First-principles data

Q: What does r2SCAN+rVV10 give for the etch step (*N)3Si(OH) + H2O(g) → (*N)2Si(OH)2 + *NH (H2O breaking the Si-N back bond) on amorphous Si$_3$N$_4$ with NH$_2$ and NH surface densities of 4.3 and 4.3 nm⁻² (Si site with initial bond lengths Si-O 1.65 Å and Si-N 1.74, 1.75, 1.77 Å, breaking the 1.77 Å bond, 1.16 nm² cell) (remark: one patch of a glass that a learned potential made; one site of one small amorphous model; the surface is metastable, as it has a lower form)?
A: The TS Hirshfeld charge (reacting Si atom) is 0.49 e, the TS Hirshfeld charge (reacting O atom) is -0.29 e and the TS Hirshfeld charge (reacting H atom) is 0.07 e.